First-principles data

| Formula | Case | Method | Remark | E$_{FS}$ − E(site⁰) − E(H$_2$, gas) [eV] |
|---|---|---|---|---|
| an O vacancy near the interface of amorphous HfO2 on amorphous SiO2 (model 2) | 0.3 Å into the amorphous HfO2 from interface 1, total charge 0, reaction: the O vacancy + H2 → 2 H on its cations | RPBE | one path at one site in one model; the H2 is bound to the site; may include a change elsewhere in the stack; not checked against measurements | 0.24 |